First-principles data

Task: estimate the LAK on r2SCAN geometries result for an In atom (neighbours O at 2.16, 2.23, 2.26, 2.27 and 2.29 Å; H at 1.80 Å; nearest metal Ga at 3.17 Å; 1.8 Å from the defect) at an O vacancy holding one H (charge -1; as H on metal; the missing O was bonded to 3 In; nearest metals In at 1.6 Å, In at 2.1 Å, In at 2.2 Å, Ga at 2.9 Å and Ga at 3.5 Å) in a-InGaZnO4 cooled at a rate of 3 × 10¹² K/s (remark: such values missed their lab check, which had only other elements; a learned potential made the glass; metals trap two of the electrons, and in HSE06 such forms are almost never as stable as charge +1; the sign means little, as η is near 1).
Answer: ¹¹⁵In NQCC (C_Q) -169 MHz and quadrupole asymmetry parameter η 0.95

Q: What does RPBE//rev-vdW-DF2 give for the reaction Ni(iPr-dad)2(g) + 1/3 Si3H8(g) → NiSi(s) + 10/3 CH3CHCH2(g) + 2 CH3CN(g) + 2 HCN(g) + 10/3 H2(g) (iPr-dad: 1,4-diisopropyl-1,4-diazabutadiene) (remark: this method missed its lab check, putting depositions too far uphill)?
A: The electronic energy change of the reaction, ΔE is 3.00 eV, the reaction free energy ΔG(T = 200 °C, pi = 1 bar for each gas) is -5.19 eV, the reaction free energy ΔG(T = 300 °C, pi = 1 bar for each gas) is -6.67 eV and the reaction free energy ΔG(T = 400 °C, pi = 1 bar for each gas) is -8.15 eV.

Q: What does r2SCAN-D4//ωB97X-D3(BJ) give for the gas-phase dissociative electron attachment e⁻ + TaCl2Br → TaClBr⁻ + Cl (remark: not checked against measurements; a ground state's spin is unsure)?
A: The thermochemical threshold at 0 K is 3.58 eV.

Q: What does LAK on r2SCAN geometries give for an H atom (neighbours Ga at 1.58 Å (which has 3 O); nearest O at 2.44 and 2.53 Å) at an O vacancy holding two H (charge 0; as two H on metals; the missing O was bonded to 2 Ga and 1 Zn; nearest metals Ga at 1.7 Å, Zn at 2.0 Å, Ga at 2.0 Å, Ga at 3.1 Å and In at 3.4 Å) in a-InGaZnO (In:Ga:Zn = 1:3:2) (remark: such values missed their lab check, which had only other elements; a learned potential made the glass)?
A: The ²H quadrupole coupling constant C_Q is 0.074 MHz and the quadrupole asymmetry parameter η is 0.20.

Task: estimate the r2SCAN+rVV10//rev-vdW-DF2 result for the reaction of adsorbed Al(CH3)2 with adsorbed RhCl3 to form adsorbed Al(CH3)2Cl and RhCl2 on Rh(111) (remark: this method puts whole depositions too far uphill; the slab's lower magnetic state isn't used).
Answer: reaction energy at infinite separation of the adsorbed species -0.17 eV

Q: What does r2SCAN-D4//ωB97X-D3(BJ) give for the gas-phase dissociative ionization e⁻ + GaH(OMe)2 → Ga(OMe)2⁺ + H + 2 e⁻ (remark: not checked against measurements)?
A: The thermochemical threshold at 0 K is 10.75 eV.

Q: What does rev-vdW-DF2 give for surface-bound Si2Cl6 on PtSi (011) in the b < a < c axis setting, Si-terminated?
A: The adsorption zero-point energy difference, adsorbed minus free state is 0.02 eV, the net Bader charge of the adsorbate is -0.06 e, the ΔWF on adsorption, 1.58 nm² per adsorbate is -0.11 eV and the wavenumber of the stiffest harmonic adsorbate mode is 590 cm-1.

Task: estimate the r2SCAN molecular dynamics result for the recoil ejection of Cl from the surface of (110)-oriented tungsten with 7.1 × 10¹⁴ chlorine atoms/cm² added to its bare surface (outermost surface Cl, 3-fold coordinated to W, one run after a 4.3 eV kick straight out along the normal, lateral cell area 0.85 nm², 0 K) (remark: the fragment may still share charge with the slab where its flight was stopped).
Answer: kinetic energy of Cl along the surface normal at t = 10.65 fs 3.71 eV, kinetic energy of Cl along the surface normal at t = 23.43 fs 2.74 eV, kinetic energy of Cl along the surface normal at t = 38.42 fs 1.95 eV, kinetic energy of Cl along the surface normal at t = 53.03 fs 1.46 eV, kinetic energy of Cl along the surface normal at t = 73.34 fs 1.09 eV and kinetic energy of Cl along the surface normal at t = 96.33 fs 0.89 eV

Q: What does HSE06 give for a near-interface Si dangling-bond defect in HfO2/Si(001) (three Si neighbors) after substitution of P for the undercoordinated atom (0.6 Å inside the Si from interface 1, where its top (001) surface meets HfO2) (remark: one site in one model; not checked against measurements)?
A: The passivation reaction energy (negative if exothermic) exchanging atoms with black P and Si (Fermi level at mid-gap of Si) is -1.38 eV.

Task: estimate the PBE0-D3(BJ)//ωB97X-D3(BJ) result for the gas-phase dissociative ionization e⁻ + MeNHNH2 → CH3NHNH⁺ + H + 2 e⁻ (parent molecule: methylhydrazine).
Answer: thermochemical threshold at 0 K 10.35 eV

Task: estimate the scalar-relativistic r2SCAN result for a neutral V atom interacting with a neutral Re atom in vacuum (lowest-energy electronic solution found, vs. two non-interacting atoms) (remark: not checked against measurements).
Answer: potential energy of interaction with the atoms 0.3 Å apart 9601.6 eV, potential energy of interaction with the atoms 0.35 Å apart 6403.3 eV, potential energy of interaction with the atoms 0.4 Å apart 4362.4 eV, potential energy of interaction with the atoms 0.45 Å apart 3042.7 eV, potential energy of interaction with the atoms 0.5 Å apart 2179.4 eV and potential energy of interaction with the atoms 0.6 Å apart 1185.6 eV

Task: estimate the r2SCAN+rVV10//rev-vdW-DF2 result for CH3CH(OH)CH2NCH2 on Ni-terminated delta-Ni2Si(100) (axes b < a < c) (remark: the same calculation in rev-vdW-DF2 missed its lab check on binding energies).
Answer: adsorption Gibbs free energy ΔG_ads(T, p) at T = 200 °C and p = 10 Pa, harmonic approximation -0.77 eV, adsorption Gibbs free energy ΔG_ads(T, p) at T = 300 °C and p = 10 Pa, harmonic approximation -0.49 eV and adsorption Gibbs free energy ΔG_ads(T, p) at T = 400 °C and p = 10 Pa, harmonic approximation -0.21 eV

Task: estimate the HISS + transition-state theory with a kT/h prefactor result for Si dangling bond back-bonded to two N and one O near the Si4O5N2/Si(001) interface (1.9 Å into the amorphous Si4O5N2 from interface 1, total charge 0, reaction: Si-H + H2O → Si-OH + H2) (remark: one path at one site in one model; not checked against measurements).
Answer: decadic logarithm of the forward rate constant in 1/s, corrected for zero-point energy, at 125 °C -11.1, decadic logarithm of the forward rate constant in 1/s, corrected for zero-point energy, at 400 °C -1.0, log10(k_rev/s⁻¹) with zero-point energy correction at 125 °C -21.4 and log10(k_rev/s⁻¹) with zero-point energy correction at 400 °C -7.2

Task: estimate the RPBE//rev-vdW-DF2 result for Ta(NH3)F3* on the N-terminated ε-TaN(10-11) surface (remark: the same calculation in rev-vdW-DF2 missed its lab check).
Answer: formation energy taking Ta(s), HF(g), NH3(g) and H2(g) as the reference states -5.20 eV

Q: What does harmonic transition-state theory on RPBE//rev-vdW-DF2 give for CH3CH2C(O)CHCHCHC* → CH3CH2C(O)CHCCHC* + H* on Ru(0001)?
A: The log10 k_fwd (s⁻¹) at 200 °C is 11.0, the log10 k_fwd (s⁻¹) at 300 °C is 11.4, the log10 k_fwd (s⁻¹) at 400 °C is 11.7 and the log10(k_rev/s⁻¹) at 300 °C, per site at unit coverages is 9.1.

Task: estimate the CCSD(T)//ωB97X-D3(BJ) result for the gas-phase dissociative ionization e⁻ + InMeF → InMe⁺ + F + 2 e⁻ (remark: not checked against measurements).
Answer: thermochemical threshold at 0 K 11.03 eV